Crystal	Symmetry	Functional	Formation energy [eV atom⁻¹]
Si2OBr2	C2/m	r²SCAN+D4	-1.20